Simulation summary

| compound | space group | theory | result |
|---|---|---|---|
| triclinic AlPTe₂Se₂ | P1 | MS-PBEl | mean electron mass 0.70 m_e |
| Cu2Ga2SeTe3 | Cm | PET-MAD-S 1.6 (machine-learned potential) | shear modulus (Hill average) 24.12 GPa; Young's modulus (Hill average) 62.90 GPa; highest zone-centre vibration of the computed cell 240.7 cm⁻¹; energy relative to the C2 order 27.06 meV/atom; Poisson's ratio (Hill average) 0.304; longitudinal speed of sound in a polycrystal 3.841 km/s |